Q: What does PET-OMAD-S (machine-learned potential) give for a neutral tungsten vacancy (site 1 of 2) in Mo₄W₃Ta [Pmmm] (32-atom host supercell, chemical potentials taken from the elemental phases)?
A: The formation energy E_f is 3.51 eV.

Q: What does HSE06 hybrid DFT give for Bi₄Au₃AgSr₄ [P4̄3m]?
A: The E_f is -0.73 eV/atom.

Q: What does TM give for a neutral silicon vacancy in AlHf₂Si₂ [Immm] (30-atom host supercell, chemical potentials taken from the elemental phases) (remark: doubtful: it includes the strain energy of another functional's geometry)?
A: The formation energy E_f is 1.92 eV.

Task: estimate the r2SCAN+SOC result for the (11-20) surface of La2AgIn3 [P3m1] (4.9 Å film).
Answer: electronic density of states near the Fermi level (within about 0.2 eV) 1.002 states/eV per atom

Q: What does HISS give for SrYPt2P2 [P-3m1]?
A: The electronic density of states near the Fermi level (within about 0.4 eV) is 0.183 states/eV per atom.

Task: estimate the DFT (PBEsol) result for a neutral Ni vacancy in Co5Ni2Al7 [P-1] (28-atom cell, from the pure elements) (remark: doubtful: it relaxed to a cell whose proportions differ from the given one's by over 8%).
Answer: formation energy E_f 0.97 eV

Task: estimate the HISS result for the (010) surface of Ag2HgGeSSe3 [Cm] (8.3 Å film).
Answer: computed electronic band gap 2.55 eV

Task: estimate the HSE06 hybrid DFT result for the (100) surface of PdZrAs2 [P4/nmm] (7.7 Å film).
Answer: electronic density of states near the Fermi level (within about 0.2 eV) 0.419 states/eV per atom